Calculations on Ag2 Au1 Pt1 [#12] with r²SCAN yield an a of 9.616 Å, a b-axis lattice constant of 2.864 Å, a c of 4.919 Å, a density ρ of 15.14 g/cm3, an average distance from each atom to its closest neighbor of 2.835 Å and a ∠(a, c) of the conventional cell of 100.3 degrees.
Calculations on the (010) facet of Co1 Cu7 [#11] (t_film = 6.2 Å) with PBEsol yield a work function Φ of 4.58 eV.
Calculations on an arsenic-on-niobium substitution (AsNb) in D022 niobium trialuminide [#139] (substitution level 1/9) with r2SCAN+SOC yield a substitution energy E_sub of 3.71 eV.
With vdW-DF-cx, we obtain for a neutral Li vacancy in Na2Li2ZrO4 [C2/m] (27-atom cell, from the pure elements) (remark: doubtful: it includes the strain energy of another functional's geometry) a defect formation enthalpy ΔHf of 4.25 eV.
Calculations on Co5 In2 Ni1 [#139] with r²SCAN (remark: doubtful: it includes the strain energy of another functional's geometry) yield a formation energy per atom of 0.19 eV/atom.
With EAM (force field), we obtain for CoCu3Ni [Cm] an atomic volume of 11.5 Å³/atom.
Calculations on a neutral carbon monovacancy (VC) in C2 Cr1 Ti1 [#194] (32 atoms/cell) with r²SCAN yield an electronic DOS in a window of about ±0.4 eV centered on the Fermi energy of 0.361 states/eV per atom.
With HSE06, we obtain for a fluorine-on-oxygen substitution (FO) (site 8 of 9) in aluminum(III) oxide [#6] (substitution level 1/18) a calculated max. energy gap near EF of 4.763 eV and a calculated gap between the highest occupied and lowest unoccupied levels of 0.000 eV. In the lab, undoped Al2O3 (phase not stated) shows a band gap of 8.8 eV (approximate).
With vdW-DF-cx, we obtain for a neutral N interstitial in ZrTiSi [P4/nmm] (24-atom cell) an electronic DOS in a window of about ±0.4 eV centered on the Fermi energy of 0.695 states/eV per atom.
Calculations on ordered Mg0.2Cd0.6Hg0.2Se0.2Te0.8 [#1] with r²SCAN yield a S-wave velocity of the polycrystalline material of 1.583 km s⁻¹ and a θD from the mean sound velocity of 164.2 K.
Calculations on the (10-10) facet of Al1 Ga2 Y6 [#189] (t_film = 20.2 Å) with LDA (remark: doubtful: it includes the strain energy of another functional's geometry) yield a γ_surf of 1.12 J m⁻².
With OFR2, we obtain for Ta substituting for Ti (next to 6 Ge, 4 Si, 2 Ti and 2 W) in Ti3WGe4Si4 [P2] (1 in 6) an electronic DOS in a window of about ±0.4 eV centered on the Fermi energy of 0.395 states/eV per atom.
With HSE06, we obtain for a ruthenium-on-iron substitution (RuFe) in Al2 Fe1 [#123] (substitution level 1/8) (remark: doubtful) a substitution energy E_sub of -1.75 eV.
With PBEsol, we obtain for ScPb2BiO6 [P21/c] an atomic volume of 13.9 Å³/atom.
Calculations on a boron-on-silicon substitution (BSi) in wurtzite-stannite MgCu2SiSe4 (substitution level 1/4) with PET-OMat-S (machine-learned potential) yield a substitution energy E_sub of 0.95 eV.
With HSE06, we obtain for Al substituting for Zn (site 3 of 4) in Zn2SSe [Pmc21] (1 in 16) a calculated max. energy gap near EF of 2.510 eV and a calculated gap between the highest occupied and lowest unoccupied levels of 0.000 eV.
With PBEsol, we obtain for the (100) facet of Cu3 Ni4 Ti1 [#139] (t_film = 5.5 Å) an electronic DOS in a window of about ±0.2 eV centered on the Fermi energy of 0.744 states/eV per atom.
Calculations on a neutral Na vacancy in NaMnSi2O6 [C2/c] (40-atom cell, from the pure elements) with r²SCAN yield a defect formation enthalpy ΔHf of 3.67 eV.
Calculations on a neutral tin monovacancy (VSn) in Hf2 Se10 Sn2 Zr1 [#2] (30-atom simulation cell, with respect to the elemental phases) with LDA (remark: doubtful: it includes the strain energy of another functional's geometry) yield a defect formation enthalpy ΔHf of 3.48 eV.
With SCAN0, we obtain for Br1 Cl1 Ge2 O2 Zn1 [#2] a calculated band-gap energy of 4.35 eV.
With HSE06, we obtain for the (010) facet of ordered Mg0.5Cd0.5S [#26] (t_film = 21.1 Å) a calculated band-gap energy of 3.24 eV.
Calculations on CdMg4O5 [I-4] with N12 yield a median photon energy of the optical transitions of 8.130 eV.
With r²SCAN, we obtain for the (100) facet of Ca1 Ir1 Mg2 [#63] (t_film = 10.6 Å) an average distance from each atom to its closest neighbor of 2.713 Å, a z_max − z_min of the slab's atomic positions of 8.433 Å and a shortest nearest-neighbor distance of 2.596 Å.
Calculations on the (11-20) facet of Cr2 Mn1 [#164] (t_film = 9.8 Å) with r2SCAN+rVV10 yield a γ_surf of 3.81 J m⁻².